DFT results

SiF3N(CH3)2 surface species on a NiSi2(111) slab with silicon termination was studied in rev-vdW-DF2, where its d(C–N) in the adsorbate equals 1.47 Å, its d(N–Si) in the adsorbate equals 1.70 Å and its d_max(Si-F) within the adsorbate equals 1.59 Å.
Within rev-vdW-DF2, SiCl3N(CH3)2 surface species on a Mo5Si3(110) slab with silicon termination is found to have a d(C–N) in the adsorbate of 1.47 Å, a d(N–Si) in the adsorbate of 1.71 Å and a d_max(Si-Cl) within the adsorbate of 2.06 Å.
CH3C(CH2)N adsorbed on Al/Ni-terminated NiAl(110) was studied in rev-vdW-DF2, where its d(C–N) in the adsorbate equals 1.34 Å.
Within rev-vdW-DF2, adsorbed CH2NH on Al/Co-terminated CoAl(110) is found to have a d(C–N) in the adsorbate of 1.41 Å and a d(N–H) in the adsorbate of 1.02 Å.
Within rev-vdW-DF2, BH2OCH(CH2N(CH3)2)(CH3) adsorbed on Cu(111) is found to have a d(C–N) in the adsorbate of 1.48 Å.
CH3C(CH)N surface species on a CoSi2(111) slab with silicon termination was studied in rev-vdW-DF2, where its d(C–N) in the adsorbate equals 1.34 Å.
SiBr3N(CH3)2 surface species on a TaSi2(10-12) slab with silicon termination was studied in rev-vdW-DF2, where its d(C–N) in the adsorbate equals 1.48 Å, its d(N–Si) in the adsorbate equals 1.75 Å and its d_max(Si-Br) within the adsorbate equals 2.23 Å.
Within rev-vdW-DF2, MoO((CH3)3CN) on Mo(110) (remark: a ligand is bound by another atom than usual) is found to have a d(C–N) in the adsorbate of 1.48 Å and a d(Mo–O) in the adsorbate of 2.07 Å.
Within rev-vdW-DF2, Al(CH3CH(CH2)CH3)2(N(CH3)2) adsorbed on Al/Sc-terminated Al3Sc(111) is found to have a d(C–N) in the adsorbate of 1.48 Å.
Within rev-vdW-DF2, Hf(HN(CH3)2)(NH2)Cp adsorbed on Hf/N-terminated HfN(100) (remark: the program warned about an electronic state) is found to have a d(C–N) in the adsorbate of 1.48 Å, a d_max(Hf-C) within the adsorbate of 2.59 Å and a longest C–C bond in the adsorbed species of 1.46 Å.